DFT results

Task: estimate the rMS-RPBEl result for monoclinic Fe2Sb2O7 (space group C2/m) (using the Fe2As2O7 cell parameters).
Answer: magnetic moment 0.75 μB per atom

As measured, Mn3Ga (cubic D0_3, Fm-3m) has a saturation moment per atom of 0.133 μB (film, 300 K, on V-buffered MgO, possible atomic disorder).
Task: estimate the r2SCAN+rVV10 result for Mn3Ga (space group Fm-3m) (remark: not the ground state).
Answer: magnetic moment 2.69 μB per atom

Q: What does SCAN give for tetragonal FeRhSi2 (space group P4/mmm) (using the FeCoSi2 cell parameters)?
A: The magnetic moment is 0.26 μB per atom.

In the lab, BiFeO3 (perovskite) shows a saturation moment per atom of 0.01 μB (in a saturating field, 5 K, weak ferromagnetism of canted antiferromagnet, epitaxial film, SQUID magnetometry).
Task: estimate the LDA+U result for rhombohedral BiFeO3 ((0001) in-plane biaxial strain of -1%).
Answer: magnetic moment 0.00 μB per atom